crystal & space group & method & V/N [Å^3/atom] \\
\hline
La2NiSnO6 & P21/c & r2SCAN meta-GGA & 12.9 \\